Calculated properties

previously adsorbate-free (110) face of rutile-structure SnO₂ in which 2 bromine atoms take the place of each of 4.7 oxygen atoms per nm², periodic surface cell, 1.29 nm² in area; r2SCAN+rVV10 (remark: sensitive to the slab's thickness); avg. Bader partial charge prior to modification, surface Sn binding 1 added Br 2.53 e; q_Sn from Bader analysis, averaged over surface Sn with 1 bonded added Br, after modification 2.46 e; starting mean length of the surviving Sn–O back bonds at surface Sn to which 1 added Br will be bonded 2.035 Å; avg. Sn-O back bond length, modified surface, intact bonds, surface Sn with 1 added Br 2.078 Å
4H-SiC(112̄0), clean before adsorbing 3.7 Cl nm⁻², periodic surface cell, 1.07 nm² in area; r2SCAN+rVV10; avg. Bader partial charge prior to modification, surface Si binding 1 added Cl 2.76 e; q_Si from Bader analysis, averaged over surface Si with 1 bonded added Cl, after modification 2.96 e; starting mean length of the surviving Si–C back bonds at surface Si to which 1 added Cl will be bonded 1.796 Å; avg. Si-C back bond length, modified surface, intact bonds, surface Si with 1 added Cl 1.849 Å
initially bare α-Al2O3(1-102), after replacing 4.1 O per nm² by 2 F each, 1.22 nm² cell; r2SCAN+rVV10 (remark: a rebuilt layer, which a real surface needn't reach); mean Bader charge on the unmodified surface, lifted Al bonded to 3 added F 2.58 e; mean q_Bader(Al) after modification, lifted surface Al bonded to 3 added F atoms 2.62 e
initially bare rutile TiO2(110), after replacing 7.8 O per nm² by S, periodic surface cell, 1.15 nm² in area; r2SCAN+rVV10 (remark: sensitive to the slab's thickness); avg. Bader partial charge prior to modification, surface Ti binding 2 added S 2.33 e; q_Ti from Bader analysis, averaged over surface Ti with 2 bonded added S, after modification 2.15 e; starting mean length of the surviving Ti–O back bonds at surface Ti to which 2 added S will be bonded 1.982 Å; avg. Ti-O back bond length, modified surface, intact bonds, surface Ti with 2 added S 1.969 Å
initially unpassivated GaAs(110) with bromine adsorbed to an areal density of 17.7 atoms/nm², periodic surface cell, 1.35 nm² in area; r2SCAN+rVV10 (remark: a lower structure may exist; a rebuilt layer, which a real surface needn't reach); avg. Bader partial charge prior to modification, surface Ga binding 1 added Br 0.73 e; q_Ga from Bader analysis, averaged over surface Ga with 1 bonded added Br, after modification 0.79 e; starting mean length of the surviving Ga–As back bonds at surface Ga to which 1 added Br will be bonded 2.458 Å; avg. Ga-As back bond length, modified surface, intact bonds, surface Ga with 1 added Br 2.432 Å
initially bare Cu2O(111), after adsorbing 14.5 HCl per nm², 1.24 nm² cell; r2SCAN+rVV10 (remark: a rebuilt layer, which a real surface needn't reach); mean Bader charge on the unmodified surface, lifted O bonded to 2 added H -1.09 e; mean q_Bader(O) after modification, lifted surface O bonded to 2 added H atoms -1.21 e
restructured form of adsorbate-free C54-TiSi₂(001) after adsorbing 11.5 Br per nm², periodic surface cell, 1.57 nm² in area; r2SCAN+rVV10 (remark: a rebuilt layer, which a real surface needn't reach); mean Bader charge on the unmodified surface, lifted Si bonded to 3 added Br -0.29 e; mean q_Bader(Si) after modification, lifted surface Si bonded to 3 added Br atoms 1.90 e
initially unpassivated InP(110) with bromine adsorbed to an areal density of 16.3 atoms/nm², periodic surface cell, 1.47 nm² in area; r2SCAN+rVV10 (remark: a lower structure may exist; a rebuilt layer, which a real surface needn't reach); avg. Bader partial charge prior to modification, surface In binding 1 added Br 0.94 e; q_In from Bader analysis, averaged over surface In with 1 bonded added Br, after modification 1.05 e; starting mean length of the surviving In–P back bonds at surface In to which 1 added Br will be bonded 2.564 Å; avg. In-P back bond length, modified surface, intact bonds, surface In with 1 added Br 2.609 Å
HF-loaded (2.0 per nm²) GaN(101̄0) with one OH bound to each top Ga and one H bound to each top N, periodic surface cell, 0.99 nm² in area; r2SCAN+rVV10 (remark: a rebuilt layer, which a real surface needn't reach); avg. Bader partial charge prior to modification, surface Ga binding 1 added F 1.75 e; q_Ga from Bader analysis, averaged over surface Ga with 1 bonded added F, after modification 1.88 e; starting mean length of the surviving Ga–N back bonds at surface Ga to which 1 added F will be bonded 1.945 Å; avg. Ga-N back bond length, modified surface, intact bonds, surface Ga with 1 added F 2.016 Å
CoSi₂(111) with Si–Co–Si trilayer termination and 0.9 N atoms nm⁻² adsorbed on the initially clean surface, periodic surface cell, 1.10 nm² in area; r2SCAN+rVV10 (remark: a rebuilt layer, which a real surface needn't reach; r2SCAN+rVV10's magnetism here may be an artefact); avg. Bader partial charge prior to modification, surface Co binding 1 added N -1.02 e; q_Co from Bader analysis, averaged over surface Co with 1 bonded added N, after modification -0.18 e; starting mean length of the surviving Co–Si back bonds at surface Co to which 1 added N will be bonded 2.293 Å; avg. Co-Si back bond length, modified surface, intact bonds, surface Co with 1 added N 2.343 Å
hydroxylated tetragonal SrTiO₃(001) surface with SrO termination in reconstructed form, carrying OH that bridge two Sr and lattice OH, after 6.6 OH per nm² were exchanged for Cl, periodic surface cell, 1.21 nm² in area; r2SCAN+rVV10 (remark: a rebuilt layer, which a real surface needn't reach); avg. Bader partial charge prior to modification, surface Ti binding 1 added Cl 2.32 e; q_Ti from Bader analysis, averaged over surface Ti with 1 bonded added Cl, after modification 2.27 e; starting mean length of the surviving Ti–O back bonds at surface Ti to which 1 added Cl will be bonded 1.946 Å; avg. Ti-O back bond length, modified surface, intact bonds, surface Ti with 1 added Cl 1.921 Å
rearranged bare (0001)-oriented beta-Si₃N₄ surface that has adsorbed 6.0 × 10¹⁴ HF molecules/cm², periodic surface cell, 1.50 nm² in area; r2SCAN+rVV10 (remark: a rebuilt layer, which a real surface needn't reach); avg. Bader partial charge prior to modification, surface Si binding 1 added F 3.09 e; q_Si from Bader analysis, averaged over surface Si with 1 bonded added F, after modification 3.27 e; starting mean length of the surviving Si–N back bonds at surface Si to which 1 added F will be bonded 1.726 Å; avg. Si-N back bond length, modified surface, intact bonds, surface Si with 1 added F 1.709 Å
Si(111)(2×2) + 5.2 F/nm², adsorbed on the bare adatom–rest-atom surface, periodic surface cell, 1.53 nm² in area; r2SCAN+rVV10 (remark: a rebuilt layer, which a real surface needn't reach); avg. Bader partial charge prior to modification, surface Si binding 1 added F 0.12 e; q_Si from Bader analysis, averaged over surface Si with 1 bonded added F, after modification 0.90 e; pre-modification average Si–Si back-bond distance (bonds that remain unbroken) at surface Si sites that bind 1 added F 2.406 Å; avg. Si-Si back bond length, modified surface, intact bonds, surface Si with 1 added F 2.413 Å
clean Si₀.₅Ge₀.₅(100)-p(2×2) with asymmetric dimers after uptake of 6.5 H/nm², periodic surface cell, 1.23 nm² in area; r2SCAN+rVV10 (remark: one random arrangement of the alloy); avg. Bader partial charge prior to modification, surface Ge binding 1 added H 0.03 e; q_Ge from Bader analysis, averaged over surface Ge with 1 bonded added H, after modification 0.14 e; mean length of the intact back bonds to Ge, Si before the modification (surface Ge bonded to 1 H of the added atoms) 2.488 Å; mean length of the intact back bonds to Ge, Si after the modification (surface Ge bonded to 1 H of the added atoms) 2.431 Å
Ge(100) slab with N surface coverage of 6.3 atoms per square nanometre, built from the bare p(2×2) surface with buckled dimers, periodic surface cell, 1.28 nm² in area; r2SCAN+rVV10 (remark: a rebuilt layer, which a real surface needn't reach); avg. Bader partial charge prior to modification, surface Ge binding 1 added N -0.02 e; q_Ge from Bader analysis, averaged over surface Ge with 1 bonded added N, after modification 0.53 e; pre-modification average Ge–Ge back-bond distance (bonds that remain unbroken) at surface Ge sites that bind 1 added N 2.477 Å; avg. Ge-Ge back bond length, modified surface, intact bonds, surface Ge with 1 added N 2.480 Å
AlN(0001) with F:Al(top) = 3:4 after 6.0 HF per nm² have adsorbed, periodic surface cell, 1.00 nm² in area; r2SCAN+rVV10 (remark: a rebuilt layer, which a real surface needn't reach; the polar slab has an unscreened field); mean Bader charge on the unmodified surface, lifted N bonded to 3 added H -2.46 e; mean q_Bader(N) after modification, lifted surface N bonded to 3 added H atoms -1.31 e; mean interatomic distance r(N–Al) in the unmodified structure for back bonds that remain intact when surface N binds 3 added H and is lifted 1.909 Å; average length of the intact N–Al back bonds after surface modification (lifted surface N bonded to 3 added H) 1.975 Å
initially bare W(100), after adsorbing 20.0 F per nm², 0.80 nm² cell; r2SCAN+rVV10 (remark: a rebuilt layer, which a real surface needn't reach; r2SCAN+rVV10's magnetism here may be an artefact); mean Bader charge on the unmodified surface, lifted W bonded to 7 added F -0.11 e; mean q_Bader(W) after modification, lifted surface W bonded to 7 added F atoms 3.42 e
hydroxylated MgO(111) surface (13.1 bridging OH per nm²) after substitution of 13.1 OH per nm² with Br, periodic surface cell, 0.92 nm² in area; r2SCAN+rVV10 (remark: a rebuilt layer, which a real surface needn't reach); mean Bader charge on the unmodified surface, lifted Mg bonded to 4 added Br 1.75 e; mean q_Bader(Mg) after modification, lifted surface Mg bonded to 4 added Br atoms 1.70 e
initially unpassivated ZrN(100) with chlorine adsorbed to an areal density of 1.2 atoms/nm², periodic surface cell, 0.84 nm² in area; r2SCAN+rVV10; avg. Bader partial charge prior to modification, surface Zr binding 1 added Cl 1.99 e; q_Zr from Bader analysis, averaged over surface Zr with 1 bonded added Cl, after modification 2.21 e; starting mean length of the surviving Zr–N back bonds at surface Zr to which 1 added Cl will be bonded 2.268 Å; avg. Zr-N back bond length, modified surface, intact bonds, surface Zr with 1 added Cl 2.306 Å
initially bare NiSi(010) surface (Pnma, shortest axis b) at an adsorbed S coverage of 10.6 nm⁻², periodic surface cell, 1.13 nm² in area; r2SCAN+rVV10 (remark: a rebuilt layer, which a real surface needn't reach; the starting surface has a lower form); avg. Bader partial charge prior to modification, surface Ni binding 2 added S -0.50 e; q_Ni from Bader analysis, averaged over surface Ni with 2 bonded added S, after modification -0.07 e; starting mean length of the surviving Ni–Si back bonds at surface Ni to which 2 added S will be bonded 2.259 Å; avg. Ni-Si back bond length, modified surface, intact bonds, surface Ni with 2 added S 2.314 Å